{"formula": "Pd at the Rh/SiO₂ coincidence phase boundary, (111) plane of Rh against the O-terminated (0001) plane of α-quartz SiO₂", "case": "substituting on the most open Rh site, one solute atom per 0.81 nm², matched at 13:4 surface cells, rotated by 13.9°, SiO2 strained by -1.5% and -1.5%", "xc": "DFT-r2SCAN", "remark": "not checked against measurements; an idealized interface, with no sites tried inside the SiO2", "E_seg relative to a substitutional site in bulk Rh (negative if bound) [eV]": -0.53}
{"formula": "Ni at the coincidence interface of Rh(111) with bcc Ta(110)", "case": "one solute atom per 0.75 nm², matched at 6:5 surface cells, rotated by 19.5°, Ta strained by -0.4% and -2.4%", "xc": "DFT-r2SCAN", "remark": "not checked against measurements; an idealized interface, with no sites tried inside the Ta", "segregation energy at the most stable site, relative to a substitutional site in bulk Rh (negative = favorable segregation) [eV]": -0.09}